Calculated properties

[PBEsol+DMFT at 600 K with a fixed double counting] orthorhombic La2FeSi4 (#38), double counting: fixed, kelvin: 600: proportion of states on the magnetic ions at the poorer edge of the DMFT band gap, defined as 0 if the gap is absent or set by a broad band = 0.00 %
[r²SCAN+DMFT at 600 K with a fixed double counting] Nb3Te4 (P63/m): proportion of states on the magnetic ions at the poorer edge of the DMFT band gap, defined as 0 if the gap is absent or set by a broad band = 0.00 %
[r²SCAN+DMFT at 600 K with a fixed double counting] G-phase MnAl12: proportion of states on the magnetic ions at the poorer edge of the DMFT band gap, defined as 0 if the gap is absent or set by a broad band = 0.00 %
[r²SCAN+DMFT at 600 K with J = 0.28 eV and a fixed double counting] hexagonal TiTe (#194), j: 0.28, double counting: fixed, bands: r2scan, kelvin: 600: proportion of states on the magnetic ions at the poorer edge of the DMFT band gap, defined as 0 if the gap is absent or set by a broad band = 0.00 %
[PBEsol+DMFT at 600 K] Cu3O4 (P21/c), double counting: following, bands: pbesol, kelvin: 600: proportion of states on the magnetic ions at the poorer edge of the DMFT band gap, defined as 0 if the gap is absent or set by a broad band = 0.00 %
[PBEsol+DMFT at 600 K with a fixed double counting] cubic W3Mo4Co (#229): proportion of states on the magnetic ions at the poorer edge of the DMFT band gap, defined as 0 if the gap is absent or set by a broad band = 0.00 %
[r²SCAN+DMFT at 600 K with a fixed double counting] La11CoNiSb10Te (P1), double counting: fixed, bands: r2scan, kelvin: 600: proportion of states on the magnetic ions at the poorer edge of the DMFT band gap, defined as 0 if the gap is absent or set by a broad band = 0.00 %
[PBEsol+DMFT at 600 K with a fixed double counting] hexagonal Hf2Zr2Mo3Mn5 (#187): proportion of states on the magnetic ions at the poorer edge of the DMFT band gap, defined as 0 if the gap is absent or set by a broad band = 0.00 %
[r²SCAN+DMFT at 600 K with a fixed double counting] FeB-type MnB (#62), double counting: fixed, bands: r2scan, kelvin: 600: proportion of states on the magnetic ions at the poorer edge of the DMFT band gap, defined as 0 if the gap is absent or set by a broad band = 0.00 %
[r²SCAN+DMFT at 600 K with a fixed double counting] orthorhombic NbCoPd7 (#44), double counting: fixed, bands: r2scan, kelvin: 600: proportion of states on the magnetic ions at the poorer edge of the DMFT band gap, defined as 0 if the gap is absent or set by a broad band = 0.00 %
[r²SCAN+DMFT at 600 K with a fixed double counting] orthorhombic Mo3CrRh11Pt (#38): proportion of states on the magnetic ions at the poorer edge of the DMFT band gap, defined as 0 if the gap is absent or set by a broad band = 0.00 %
[r²SCAN+DMFT at 600 K with U = 5.7 eV] orthorhombic Ti2Si2O7 (#43), u: 5.7, double counting: following, bands: r2scan, kelvin: 600: proportion of states on the magnetic ions at the poorer edge of the DMFT band gap, defined as 0 if the gap is absent or set by a broad band = 92 %